Task: estimate the HSE06 hybrid DFT result for FeC6Ge2N6 [P-3, no. 147] (2 GPa) (remark: doubtful: the cells may differ in a second way, such as a distortion that only some of them made, so their differences needn't come from the stated change).
Answer: calculated minimum direct band gap 5.182 eV

Q: What does r2SCAN0 give for Sn3Hf2S2Se8 [P3m1, no. 156] ((0001) in-plane biaxial strain of +4.5%)?
A: The calculated minimum direct band gap is 2.337 eV.

Q: What does rev-vdW-DF2 give for hafnium(IV) sulfide (HfS2) [P-3m1, no. 164] (fixed HfSe2 cell)?
A: The calculated minimum direct band gap is 1.907 eV.

Task: estimate the r2SCAN meta-GGA result for Zn6Hg2S6TeSe [Imm2].
Answer: calculated minimum direct band gap 1.041 eV

Task: estimate the B3PW91 result for cadmium(II) telluride (CdTe) [Pnma, no. 62] (fixed HgTe cell).
Answer: calculated minimum direct band gap 1.985 eV
In the lab, unstrained CdTe (F-43m) shows a band gap of 1.45 eV (298 K).

Task: estimate the DFT (PBEsol) result for Ag5F4I [I4/m, no. 87] (remark: doubtful: the gap is so narrow that the bands may be crossed or inverted).
Answer: calculated minimum direct band gap 0.572 eV

Task: estimate the r2SCAN meta-GGA result for CdZrN2 [P3m1] (on the lattice of ZnZrN2).
Answer: calculated minimum direct band gap 2.440 eV

Task: estimate the DFT-LDA result for Rb2TeSeS4 [P1] (+1.2% uniaxial strain along [001]).
Answer: calculated minimum direct band gap 1.258 eV

Task: estimate the HSE06 hybrid DFT result for In3Al2As2Sb3 [Cm] (+2% biaxial strain in the (001) plane, other dimensions held).
Answer: calculated minimum direct band gap 0.612 eV, strain energy per atom 9.632 meV/atom and mean in-plane stress σ∥ (positive = tensile) 2.341 GPa

Q: What does HSE06+D3(BJ) give for C4H8N3O4As [P1, no. 1] (2 GPa)?
A: The calculated minimum direct band gap is 4.499 eV and the harmonic average of the effective mass of holes over crystal directions is 4.128 m₀.

Q: What does HSE06+D3(BJ) give for SnCd2GeS6 [R3, no. 146]?
A: The calculated minimum direct band gap is 1.445 eV.

Q: What does mTASK give for In2Sc2P3F3 [C2, no. 5]?
A: The calculated minimum direct band gap is 1.605 eV.